HgZnAg₂Pd₄ in Pmmm, (3,3) superlattice; r2SCAN meta-GGA; average distance between Hg and its 8 nearest neighbours: 2.783 Å